| Compound | Space group | Method | Shear modulus [GPa] | Young's modulus [GPa] | measured |
|---|---|---|---|---|---|
| hexagonal ScCuSb | P6$_3$mc | GGA-PBEsol | 49 | 125 | - |
| orthorhombic Hf$_5$Sn$_7$O$_{24}$ | Pmmm | r²SCAN+rVV10 | 102 | 265 | - |
| LiScS2 | R-3m | r²SCAN | 39 | 97 | - |
| trigonal Zr$_8$N$_9$ | P$\bar{3}$m1 | r²SCAN | 120 | 309 | - |
| monoclinic Nb$_2$Be$_{17}$ | C2/m | r²SCAN | 147 | 327 | Nb2Be17 (hR19, R-3m): shear modulus 143 GPa; Nb2Be17 (rhombohedral, R-3m): Young's modulus 296.3 GPa |
| triclinic Ti$_5$W$_4$O$_{12}$(PO$_4$)$_7$ | P1 | r²SCAN+U | 55 | 127 | - |
| hexagonal Ta$_4$PbC$_2$PS$_2$ | P$\bar{6}$m2 | r²SCAN | 34 | 94 | - |
| CsGaS2-mC16 | C2/c | r²SCAN | 8 | 21 | - |
| CuAs2O4 | P42/mbc | r²SCAN | 17 | 44 | - |
| TlBiO3 | R-3 | r²SCAN+rVV10 | 19 | 49 | - |
| cubic Co$_2$Ni$_6$Be$_3$ZnSi$_4$ | F$\bar{4}$3m | r²SCAN | 78 | 209 | - |
| BaScSi3 | P6/mmm | r²SCAN+rVV10 | 40 | 97 | - |
| cubic ordered Ga$_{1.5}$Al$_{0.5}$O$_3$ | Ia$\bar{3}$ | r²SCAN | 105 | 270 | - |
| tetragonal Ba$_2$Nb$_4$O$_7$ | I4/mmm | r²SCAN | 86 | 220 | - |
| monoclinic Tm$_2$OS$_2$ | P2$_1$/c | r²SCAN+rVV10 | 52 | 135 | - |
| monoclinic Fe$_8$Co$_2$Si | C2/m | r²SCAN | 82 | 214 | - |
| orthorhombic Pt$_5$In$_3$ | Cmmm | r²SCAN | 49 | 135 | - |
| monoclinic Tl$_2$Nb$_4$O$_{11}$ | C2/c | r²SCAN+rVV10 | 63 | 167 | - |
| orthorhombic ZrTe$_5$ | Cmcm | r²SCAN+D4 | 11 | 29 | Young's modulus 110 GPa (orthorhombic, single crystal, 298 K, approximate value, flexural mode, vibrating reed) |
| PbHf4Zr3O16 | P1 | r²SCAN | 103 | 263 | - |
| monoclinic Ba$_2$Sr(O$_2$)$_3$ | C2/m | r²SCAN | 42 | 107 | - |
| PdAsSe | P213 | r²SCAN | 40 | 105 | - |
| cubic ordered Zr$_{0.5}$Ti$_{0.5}$Zn$_2$ | F$\bar{4}$3m | r²SCAN | 73 | 181 | - |
| K4W3Mo3O20 | P21/m | r²SCAN+U+rVV10 | 28 | 66 | - |
| hexagonal Zr$_6$AuBi$_2$ | P$\bar{6}$2m | r²SCAN+rVV10 | 58 | 149 | - |
| rhombohedral ordered Ba$_{0.2}$Ca$_{0.8}$Te | R$\bar{3}$m | r²SCAN+rVV10 | 25 | 62 | - |
| tetragonal Ba$_{24}$ThZr$_2$RuO$_{32}$ | P4/mmm | r²SCAN | 38 | 97 | - |
| monoclinic Fe$_5$Pd$_3$ | C2/m | r²SCAN | 46 | 127 | - |
| orthorhombic LiZn$_2$GaO$_4$ | Pmn2$_1$ | r²SCAN | 46 | 122 | - |
| monoclinic Sr$_2$HfZrS$_6$ | P2$_1$/c | r²SCAN | 41 | 105 | - |
| cubic Sc$_2$V$_2$O$_7$ | Fd$\bar{3}$m | r²SCAN | 99 | 259 | - |
| LiAlB8 | Pmn21 | r²SCAN | 136 | 317 | - |